Calculated properties

Crystal & Space group & System & Method & Remark & Result \\
\hline
amorphous In-Ga-Zn oxide (In:Ga:Zn = 4:2:3) & - & In atom (bonded to 5 O; 2.90 Å from the defect) at interstitial H (charge +1; as a hydroxyl; nearest metals Zn at 2.3 Å, Zn at 2.4 Å, Zn at 2.8 Å, In at 2.9 Å and Zn at 2.9 Å) & LAK on r2SCAN geometries & such values missed their lab check, which had only other elements; a learned potential made the glass & C_Q (e²qQ/h) of ¹¹⁵In -240 MHz \\
amorphous HfO2 with 6.7 OH per nm² & - & reaction [C4H9S]* + HfCl4 → Cl* + [C4H9S]HfCl3 at a full inhibitor layer of butanethiol (bound by BuSH + OH* → C4H9S* + H2O; 3.3 per nm²), less one molecule per cell,, 1.19 nm² cell, gas at 10 Pa & transition-state theory on rev-vdW-DF2//r2SCAN+rVV10 & not checked against measurements; from a constrained structure, not a true saddle; one patch of a glass that a learned potential made; the constraint may raise the top; with estimated vibrations & common logarithm of the forward reaction rate coefficient (per second, from the adsorbed state) at 250 °C 5.4 \\
amorphous In-Ga-Zn oxide (In:Ga:Zn = 5:1:3) & - & In atom (bonded to 5 O at 2.06 to 2.35 Å), defect-free, quenched sample 4 & r²SCAN & such values missed their lab check, which had only other elements; a learned potential made the glass & C_Q (e²qQ/h) of ¹¹⁵In 160 MHz; quadrupolar asymmetry 0.80 \\
bulk LaCl3 & P63/m & etch reaction LaCl3(s) + Hacac(g) → LaCl2(acac)(g) + HCl(g) & RPBE//r2SCAN+rVV10 & only r2SCAN+rVV10 has a lab check's verdict & ΔE_rxn per atom removed (overall reaction) 1.04 eV \\
Br-substituted a-InGaZnO4 (initially bare, 6.0 O nm⁻² replaced, 2 Br for each) & - & 1.16 nm² cell & r2SCAN+rVV10 & a rebuilt layer, which a real surface needn't reach; one patch of a glass that a learned potential made & energy of the highest occupied electronic state in the slab's upper half, with the vacuum level at zero -7.51 eV; LUMO energy of the top half of the slab with respect to the vacuum level -4.42 eV \\
fluorine incorporated in place of oxygen in an amorphous oxide of In, Ga and Zn in the atomic ratio 3:2:1 & - & at an O site originally bonded to Ga at 1.82 Å, Zn at 1.88 Å, In at 2.14 Å, Fermi level at the conduction band minimum, against ½F2 and ½O2 & HISS & a learned potential made the glass; not checked against measurements; one site in one model & E_form, charge state +1 -0.58 eV; E_form, charge state -1 0.69 eV \\
self-trapped holes (a peroxide at charge +2) in amorphous In-Ga oxide (In:Ga = 3:1) & - & on atoms within a few Å of an O site at the top of the valence band, originally bonded to Ga at 1.82 Å, In at 2.06 Å, In at 2.10 Å, Fermi level at the conduction band minimum, against the perfect film & HSE06 & a learned potential made the glass; not checked against measurements, and a related check on crystals missed; a single hole may be bound too weakly; one site in one model; includes a lasting rearrangement of the glass & E_form, charge state +1 1.42 eV \\
amorphous In-Ga-Zn oxide (In:Ga:Zn = 1:1:2) & - & In atom (with a share of the trapped electrons; neighbours O at 2.09, 2.12 and 2.15 Å; nearest metal Zn at 2.65 Å; 2.56 Å from the defect) at interstitial H (charge -1; as a hydroxyl; nearest metals In at 2.5 Å, In at 2.6 Å, Zn at 2.6 Å, Zn at 2.8 Å and In at 2.9 Å) & HSE06 on r2SCAN geometries & such values missed their lab check, which had only other elements; a learned potential made the glass; metals trap two of the electrons, and in HSE06 such forms are almost never as stable as charge +1 & C_Q (e²qQ/h) of ¹¹⁵In 285 MHz; quadrupolar asymmetry 0.55 \\
SiHOC(CH3)(CHC(CH3)(O)) surface species on Rh(111) & - & - & rev-vdW-DF2 & - & shortest C–Rh bond length between adsorbate and surface 2.11 Å; shortest O–Rh bond length between adsorbate and surface 2.15 Å; shortest Si–Rh bond length between adsorbate and surface 2.31 Å; longest carbon-carbon bond length in the adsorbate 1.51 Å; r_max(C–O), adsorbate-internal bonds 1.40 Å; O–Si bond length in the adsorbate 1.69 Å \\
gas-phase ion-pair formation e⁻ + Hf(MeCp)2Me(OMe) → Hf(MeCp)Me(OMe)⁺ + MeCp⁻ + e⁻ & - & - & ωB97M-V//ωB97X-D3(BJ) & not checked against measurements & 0 K thermochemical threshold energy 8.23 eV \\
4H-SiC & - & W incorporated on the Si sublattice (W_Si), 4H polytype, charge 0, spin 1, on the quasi-cubic site of Si, about C3v symmetry, nucleus: C with 3 Si at 1.86 to 1.87 Å and 1 W at 2.02 Å, 2.02 Å from the atom with the most spin, mean of 3 alike & HSE06 & - & ¹³C hyperfine tensor eigenvalue with the smallest absolute value -10.9 MHz; ¹³C hyperfine principal value A2 (intermediate in magnitude) -13.0 MHz; principal ¹³C hyperfine coupling constant of largest magnitude -13.0 MHz; core contribution to A_iso(¹³C) 0.85 MHz \\
gaseous BiS & - & name: bismuth monosulfide & ωB97X-D3(BJ) & - & zero point energy (ZPE) 0.031 eV; ω_harm 495 cm-1 \\